Simulation summary

InSnSb in I4mm, No. 107, constrained to the InSnBi lattice | DFT (PBEsol) | mean distance to the nearest neighbour 3.268 Å | mean distance from the Sb site to its 12 nearest neighbours 3.386 Å
In2Si2S5O in Cm | DFT (PBEsol) (remark: doubtful) | static dielectric constant 14
ZrCuAl in Imma, No. 74, [010] axis strained uniaxially by +1.5% | PET-OMAD-S (machine-learned potential) | volume 16 Å³/atom
Zn2Pb4I11Br in Pm, No. 6 | rVV10 | mean distance from the Zn site to its 6 nearest neighbours 3.206 Å
SrRuTeO6 in P312, No. 149 | mTASK | magnetic moment 0.2 μB/atom
Ca4SnGeSe6 in C2/m, No. 12 | SevenNet-l3i5 (machine-learned potential) | shear modulus (Hill average) 25.21 GPa | Young's modulus (Hill average) 63.61 GPa | Poisson's ratio (Hill average) 0.262 | longitudinal speed of sound in a polycrystal 4.256 km/s | transverse speed of sound in a polycrystal 2.417 km/s | elastic Debye temperature 268.4 K
PbSn4Te5 in R-3m, No. 166 | PET-MAD-S 1.6 (machine-learned potential) | formation energy -0.3 eV/atom
HgAl4As4S in R3m, No. 160 | HLE16 | hole mass (harmonic mean over directions) 0.309 m_e
Mg6TiO8 in Fm-3m, No. 225, [001] axis strained uniaxially by +1% | PET-OMAD-S (machine-learned potential) (remark: without LO-TO splitting) | highest zone-center phonon 641 cm-1
Y3Te2Se2 in C2/m | mBEEF | volume 30 Å³/atom
SrPdIn3Ga in Cm, No. 8, under uniaxial strain of -1.5% in the [010] direction, other dimensions fixed | PET-OMAD-S (machine-learned potential) | energy relative to the unstrained cell 1.493 meV/atom | uniaxial stress, positive in tension -1.420 GPa
Mg2CuO2Cl2 in I4/mmm | MACE-MPA-0 (machine-learned potential) (remark: without LO-TO splitting) | highest zone-center phonon 760 cm-1
ScAgSe2 in C2/m | DFT (PBEsol) | longitudinal speed of sound in a polycrystal 3.828 km/s | transverse speed of sound in a polycrystal 2.009 km/s | elastic Debye temperature 237.2 K
Ta5VPt2 in P-4m2, No. 115 | MS-B86bl (remark: doubtful: it includes the strain energy of another functional's geometry) | formation energy -0.5 eV/atom
Ti4HfSiN2 in P-6m2, No. 187 | hybrid DFT (HSE06) | formation energy -1.1 eV/atom
Ta3P4 in Immm, No. 71 | MS-PBEl | density of states within about 0.2 eV of the Fermi level 0.407 states/eV per atom